tetragonal SrTiO3, gold dopant on a titanium site, charge 0, spin 1/2, about C1 symmetry, nucleus: Ti with 6 O at 1.83 to 2.02 Å, 3.95 Å from the atom with the most spin; DD-PBE0 on HSE06 geometries (remark: this charge is never the stable one; some of the distortion may be the host's own); ∫(ρ↑ − ρ↓) dV over the atom's Voronoi cell 0.031 electrons
S-substituted bixbyite Y2O3(111) (9.3 O per nm² replaced by S, starting from the bare surface), 1.94 nm² supercell; r2SCAN+rVV10 (remark: a rebuilt layer, which a real surface needn't reach); broken backbonds per supercell 2
B1 N1 (F-43m), antimony diffusing interstitially, path: the lowest for long-range travel, charge -1; DFT (r2SCAN) (remark: a rival form or path lies close; not checked against measurements); lowest eigenvalue of the saddle-point elastic dipole tensor relative to the orientation-averaged ground state (positive for lattice expansion) -11.2 eV; middle eigenvalue of ΔP = P_saddle − ⟨P_ground state⟩, with ⟨ ⟩ the average over orientations (positive for lattice expansion) 16.6 eV; ΔP_max, largest principal elastic dipole of the transition state after subtracting the orientation-averaged ground-state dipole (positive for dilatation of the crystal) 36.3 eV
gaseous Rh(OAc), name: (acetato)rhodium; binary-encounter-Bethe (BEB) theory on G0W0 levels//ωB97X-D3(BJ) (remark: not checked against measurements); peak electron-impact TICS 15.5 Å²; electron energy at which the ionization cross section peaks 81 eV
(101) face of α-cristobalite SiO2 carrying 4.9 OCH3 per nm², etch step (*O)3Si(OCH3) + H2O(g) → (*O)2Si(OCH3)(OH) + *OH (H2O breaking the Si-O back bond), cell area 1.63 nm²; r2SCAN+rVV10 (remark: not checked against measurements); binding energy of the reactant to the surface (negative if bound) -0.49 eV; energy of the product state with respect to the non-interacting reactants 0.17 eV; reaction energy at the most favourable site found (product relative to separated reactants) 0.01 eV
non-crystalline Ga2O3, O atom (bonded to 3 Ga; 2.48 Å from the defect) at an O vacancy holding one H (charge -1; as H on metal; the missing O was bonded to 3 Ga; nearest metals Ga at 1.9 Å, Ga at 2.0 Å, Ga at 2.2 Å, Ga at 3.0 Å and Ga at 3.2 Å); DFT (r2SCAN) (remark: not checked against measurements; a learned potential made the glass; metals trap two of the electrons; without the cell's charged background, about 0.2 eV higher per unit of positive charge; with the core hole its sign may differ); O 1s binding energy shift without final-state effects, relative to the O average in the defect-free film -0.44 eV; O 1s binding energy shift in the initial-state approximation, relative to the same atom without the defect 0.27 eV
Sc(Me-amd)3 adsorbed on Sc/Si-terminated ScSi(010) (axes c < a < b), Me-amd: N,N'-dimethylacetamidinate; optB88-vdW//rev-vdW-DF2 (remark: the same calculation in rev-vdW-DF2 missed its lab check on binding energies); harmonic-oscillator adsorption free energy at 10 Pa, 200 °C -2.40 eV; harmonic-oscillator adsorption free energy at 10 Pa, 300 °C -2.01 eV; harmonic-oscillator adsorption free energy at 10 Pa, 400 °C -1.63 eV
surface reaction Ir(CH2CHCH2)(CO)3_ads → Ir(CH2CHCH)(CO)3_ads + H_ads on Ir(211) with 5.5 × 10¹⁴ cm⁻² of preadsorbed H, supercell area of 1.82 nm²; r2SCAN+rVV10//rev-vdW-DF2 (remark: the same calculation in rev-vdW-DF2 missed its lab check on clean surfaces' barriers); Ea,app (from the gas-phase reactant) -3.08 eV
product complex (PC) for the ligand exchange WO2(CH3)Cl(g) + Al(CH3)3(g) → WO2(CH3)2(g) + Al(CH3)2Cl(g), S = 0; PBE0-D3(BJ)//ωB97X-D3(BJ) (remark: not checked against measurements); ΔH_298 with respect to the isolated reactants -170.0 kJ/mol
first transition state in the aqueous cleavage of the Ti-N bond of TiF3-NHTi(OH)3 (a cluster model of the oxidised surface of a nitride of Ti) by F⁻, 3 further explicit waters, etchant at 1 mol/L, a path on which the metal first binds the new group; at this point: Ti-F forms; ωB97M-V/SMD//B3LYP-D4; WBI of the Ti–N bond to the leaving group 0.42; IAO atomic charge at the Ti centre 1.60 e; net atomic charge of the leaving N from IAO population analysis -0.94 e; WBI of the forming Ti–F bond 0.07
In-Ga-Zn oxide (amorphous, 2:1:2 metal atomic ratio), O atom (bonded to 3 In and 1 Zn; 3.72 Å from the defect) at an O vacancy holding one H (charge +1; as H on metal; the missing O was bonded to 3 In and 1 Zn; nearest metals In at 1.8 Å, Zn at 2.0 Å, In at 2.2 Å, Ga at 3.5 Å and Zn at 3.7 Å); DFT (r2SCAN) (remark: not checked against measurements; a learned potential made the glass; includes a lasting rearrangement of the glass; without the cell's charged background, about 0.2 eV higher per unit of positive charge; with the core hole its sign may differ); O 1s binding energy shift without final-state effects, relative to the O average in the defect-free film 0.27 eV; O 1s binding energy shift in the initial-state approximation, relative to the same atom without the defect 0.18 eV
O vacancy near the interface of HfO2/SiO2 on Si(001) (model 2), 2.4 Å into the amorphous SiO2 from interface 3, the second interface of SiO2 with HfO2, at a site bonded to 2 Si, Fermi level at the VBM of Si, against O2 molecules; DFT (r2SCAN) (remark: one site in one model; not checked against measurements); E^f (q = +2) 7.67 eV; E^f (q = 0) 5.90 eV
the reaction SiH2I2* → SiHI2* + H* on Si-terminated C54-TiSi2(111) precovered with 10.3 CH3 per nm², 1.36 nm² cell; harmonic transition-state theory on r2SCAN+rVV10//rev-vdW-DF2 (remark: the same calculation in rev-vdW-DF2 missed its lab check on clean surfaces' barriers; the layer has a lower arrangement that the search missed; the surface itself rearranges; counts from the reactant's rearranged layer; may include a further rebuilding of the surface; the barrier may be too low, as DFT didn't follow the whole path); log10 of the reactive sticking coefficient at 300 °C, neglecting site blocking by the layer -13.2
CH3NCH2(ads) → CH2NCH2(ads) + H(ads) on the Pt(111) surface; RPBE//rev-vdW-DF2; activation energy (Ea) relative to the adsorbed reactant state 0.74 eV; Ea,app (from the gas-phase reactant) 0.28 eV
subsurface interstitial H under the Si/Ti-terminated TiSi(210) surface, axes b < c < a, 1.0 H atoms/nm², most stable site 2.15 to 4.3 Å deep; r2SCAN+rVV10 on rescaled rev-vdW-DF2 geometries (remark: the same calculation in rev-vdW-DF2 missed its lab check on pure metals); dissolution energy of hydrogen (reference: 0.5 H2 gas, negative means exothermic) 0.08 eV; ΔE relative to on-surface H 0.35 eV
Mg1 O1 (Fm-3m), pair made of a gallium dopant on a magnesium site and a boron dopant on a magnesium site, charge 0, atom: B with 2 O at 1.38 Å and 1 Ga at 1.91 Å, part of the defect; PBEsol ΔSCF on r2SCAN geometries (remark: such values missed their lab check, which had only other elements); B 1s core-level shift with respect to B_Mg in the +1 charge state -2.54 eV
unpassivated tetragonal W2N(001) slab with the β-Mo2N structure, ordered monolayer of the carboxylic acid C5H10O2 (R-COOH → RCOO* + ½ H2, R = butyl), 1-molecule cell, 5.46 molecules/nm²; optB88-vdW on rev-vdW-DF2 geometries (remark: not checked against measurements; noisy by about 0.05 eV); surface work function prior to functionalisation 4.23 eV
(110)-oriented silicon with hydrogen surface termination outside the reaction site, band of the Si-H stretch of SiH bonded to three Si (2 modes per cell) beside the reacting site before the step AsH3(g) → AsH2* + H* (at two bonded surface atoms (bare Si and bare Si)), 1.3 nm² surface cell; rev-vdW-DF2 (remark: not checked against measurements); infrared intensity I⊥ (per cell, field perpendicular to the surface plane) 20 km/mol
corundum (Al2O3), pair made of an yttrium dopant on an aluminum site and a silicon dopant on an aluminum site, charge 0, spin 1/2, about C3 symmetry, nucleus: O with 4 Al at 1.86 to 2.00 Å, 4.91 Å from the atom with the most spin, mean of 3 alike; r2SCAN on HSE06 geometries (remark: this charge is never the stable one); e²qQ/h for ¹⁷O 2.78 MHz; ∫(ρ↑ − ρ↓) dV over the atom's Voronoi cell 0.003 electrons
layered hexagonal GaN alloyed with In (8.33% of the cation sublattice), flat layers imposed, -3% biaxial strain relative to the wurtzite phase's (0001) plane, one Ga44In4N48 SQS cell; DFT (LDA) (remark: not checked against measurements); a-axis length 3.086 Å; c lattice parameter 5.854 Å
the gas-phase protolysis Ir(CH3O)F5 + CH3OH → Ir(CH3O)2F4 + HF; PW6B95-D3(BJ) on a saddle from the learned potential OrbMol-v2 (remark: not checked against measurements; DFT didn't confirm this saddle; strong spin-orbit coupling is left out); transition-state electronic energy relative to the separated reactants (quartet path, step 1 of 2) -5.9 kJ/mol
Al3 Ir1 (P6_3/mmc), isolated 1.94 nm thick (10-10) slab, thickness 16 atomic layers, two Al-terminated surfaces, T = 300 K, I ∥ [0001]; PBEsol + non-self-consistent spin-orbit coupling on rescaled r2SCAN geometries (remark: not checked against measurements; partly reconstructed from the ideal cut); G_ball/W 4.12 G₀/nm; Sharvin conductance per unit area 0.164 ×10¹⁵ S/m²; ballistic conductance per unit area normalised by its bulk value 0.434; bulk-normalized conductivity (CRTA, same τ as bulk) 0.288
monoclinic HfO2 (P2_1/c), pair made of a zirconium dopant on a hafnium site and a fluorine dopant on an oxygen site, charge -1, on the O site with 3 Hf at 2.04 to 2.14 Å, atom: Zr with 6 O at 2.10 to 2.30 Å and 1 F at 2.26 Å, part of the defect; DFT (r2SCAN); net Bader charge on Zr in the ground state 2.21 e
amorphous indium zinc oxide with an atomic In:Zn ratio of 1:5, O atom (bonded to 4 Zn; 3.76 Å from the defect) at an O vacancy holding two H (charge +2; as one H on metal and a hydroxyl; the missing O was bonded to 4 Zn; nearest metals Zn at 1.9 Å, Zn at 2.0 Å, Zn at 2.2 Å, Zn at 2.4 Å and Zn at 2.7 Å); DFT (r2SCAN) (remark: not checked against measurements; a learned potential made the glass; without the cell's charged background, about 0.2 eV higher per unit of positive charge; with the core hole its sign may differ); O 1s binding energy shift without final-state effects, relative to the O average in the defect-free film 0.20 eV; O 1s binding energy shift in the initial-state approximation, relative to the same atom without the defect 0.24 eV
Hf1 Si2 (Cmcm), isolated 1.18 nm thick (110) slab, atomic layers: 20, termination: Si on both faces, as-cut spacing to next Si layer: 0.38 Å; DFT (r2SCAN); DOS at EF 0.274 states/(eV atom)
Al(CH3CH(CH2)CH3)3 adsorbed on Al/Cu-terminated θ-CuAl2(101); r2SCAN+rVV10//rev-vdW-DF2 (remark: the same calculation in rev-vdW-DF2 missed its lab check on binding energies; some starts fell apart, so it may be short-lived); harmonic-oscillator adsorption free energy at 10 Pa, 200 °C 0.22 eV; harmonic-oscillator adsorption free energy at 10 Pa, 300 °C 0.50 eV; harmonic-oscillator adsorption free energy at 10 Pa, 400 °C 0.78 eV
interstitial H near the interface of SiO2 on Si(111), 3.4 Å into the amorphous SiO2 from interface 1, bonded to 1 O at charge +1, bonded to 1 Si at charge -1; hybrid DFT (HSE06) (remark: one site in one model; its rebonding leaves an atom further out short of a bond; the H stays a proton, with its electrons on the stack's own atoms); total spin moment in charge state 0 1 μ_B; minimum bond length at the H atom (H–O bond), charge state 0 0.965 Å; IAO partial charge on H (charge state 0) 0.40 e; Hirshfeld spin on the main spin-bearing atom, Si, q = 0 0.51 μ_B
amorphous gallium zinc oxide with an atomic Ga:Zn ratio of 1:5, Ga atom (bonded to 4 O; 3.45 Å from the defect) at an O vacancy (charge 0; the missing O was bonded to 2 Ga and 1 Zn; nearest metals Ga at 1.3 Å, Ga at 1.5 Å, Zn at 2.6 Å, Zn at 3.1 Å and Zn at 3.1 Å); HSE06 on r2SCAN geometries (remark: such values missed their lab check; a learned potential made the glass; the sign means little, as η is near 1); ⁷¹Ga QCC (C_Q) -14.8 MHz
2H-MoTe2, cadmium dopant on a molybdenum site, using elemental reference phases for the atomic chemical potentials; rev-vdW-DF2 with HSE06 band edges (remark: not checked against measurements); formation energy (EF = Eg/2) 3.23 eV; equilibrium charge state for a mid-gap Fermi level 0.00 e
Mo–N(CH3)2 bond scission in Mo(N(CH3)2)2* giving Mo(N(CH3)2)* + N(CH3)2* on Si-terminated Mo5Si3(110); harmonic transition-state theory on r2SCAN+rVV10//rev-vdW-DF2 (remark: the same calculation in rev-vdW-DF2 missed its lab check on barriers); log10 of the forward rate constant in s⁻¹ at 200 °C 7.8; log10 of the forward rate constant in s⁻¹ at 300 °C 8.9; log10 of the forward rate constant in s⁻¹ at 400 °C 9.6; log10 kb (s⁻¹ per site, unit coverages) at 300 °C 4.5
extra thallium atom in fluorosilicate glass (SiOF) with F content of 7%, net charge 0, mean of per-cell minimum-energy sites; PBEsol on r2SCAN geometries (remark: not checked against measurements; the glass is a bond-switching model); insertion energy relative to bulk Tl 2.19 eV; insertion energy relative to an isolated Tl atom -0.19 eV
CaF2(111), top Ca atom (originally bonded to 7 F) carrying 2 Br (the surface has 2 F fewer), 1.52 nm² cell; r2SCAN+rVV10 (remark: a state may be metastable); atoms-in-molecules (AIM) Bader charge of Ca 1.65 e; total Bader charge on the ligands -1.58 e; outward atomic displacement of Ca 0.04 Å; shortest bond length between the Ca atom and the surface 2.27 Å; no. of Ca-surface bonds left 5